DFT results

## B-Ta₂O₅, biaxially strained by +2% in the (100) plane
r2SCAN results
E_strained − E_unstrained: 7.803 meV atom⁻¹
mean in-plane stress (negative in compression): 5.357 GPa

## ordered Hf₀.₂₅Zr₀.₇₅Sb₀.₅P₀.₅ (P3m1), biaxially strained by -1% in the (10-10) plane
PET-OMAD-S (machine-learned potential) results
E_strained − E_unstrained: 2.610 meV atom⁻¹
mean in-plane stress (negative in compression): -2.024 GPa

## ZrPdSi (Pnma), +4.5% biaxial strain in the (001) plane
HSE06 results
E_strained − E_unstrained: 59.27 meV atom⁻¹
mean in-plane stress (negative in compression): 11.90 GPa

## Cd₆S₂SeTe₃ (P3m1), biaxially strained by -0.8% in the (10-10) plane
PBEsol results
E_strained − E_unstrained: 0.889 meV atom⁻¹
mean in-plane stress (negative in compression): -0.539 GPa